DFT results

monoclinic lanthanum nickel manganese oxide
functional: r2SCAN+U
VB effective density of states at room temperature: 4.5e+19 cm⁻³
splitting between the top valence band and the next same-spin band: 0.00 eV
E_VBM − E_VBM(opposite spin): 0.59 eV

FO5V3 in Pm
functional: r2SCAN+U
VB effective density of states at room temperature: 1.7e+20 cm⁻³
splitting between the top valence band and the next same-spin band: 0.10 eV
E_VBM − E_VBM(opposite spin): 1.73 eV

N4PuSr3 in Fmm2
functional: r²SCAN
VB effective density of states at room temperature: 3.5e+19 cm⁻³
splitting between the top valence band and the next same-spin band: 0.57 eV
E_VBM − E_VBM(opposite spin): 0.59 eV

K3Cr(O2)4 (potassium peroxychromate) in I-42m
functional: r²SCAN
VB effective density of states at room temperature: 5.3e+20 cm⁻³
splitting between the top valence band and the next same-spin band: 0.18 eV
E_VBM − E_VBM(opposite spin): 0.01 eV